Simulation summary

Within BEEF-vdW, CsLaSe$_{2}$O$_{8}$ (space group P$\bar{3}$m1) is found to have an atomic volume of 23.0 A^3/atom.
Within PBEsol, HfZrO$_{4}$ (space group P2$_{1}$/m) is found to have an atomic volume of 20.7 A^3/atom.
Within r2SCAN+D4, CdMg2S2Se (space group Imm2) is found to have an atomic volume of 24.4 A^3/atom.
CdPt$_{3}$O$_{6}$ (space group Cmmm) was studied in PBEsol, where its Hill-averaged shear modulus G$_{H}$ equals 74.00 GPa, its Young's modulus (Voigt–Reuss–Hill average) equals 199.5 GPa, its ν$_{H}$ equals 0.348, its longitudinal wave velocity of the polycrystalline aggregate equals 5.306 km/s and its v$_{t}$ (polycrystal) equals 2.561 km/s.